Computed values

According to GGA-PBEsol, perovskite SrTiO3 ((001) film clamped to the lattice of SrRuO3, space group Cc, pseudocubic axes a ≤ b) (remark: not checked against measurements; functionals disagree on how polar it is; the cell is polar, so this may be a frozen ferroelectric's response; its symmetry isn't settled; omits the quantum motion that keeps real SrTiO3 non-polar) has a polarization P from ionic displacements and formal charges of 14.2 μC/cm2.